{"formula": "wurtzite AlP", "case": "at 3 GPa", "xc": "DFT (PBEsol)", "volume [Å³/atom]": 19.8}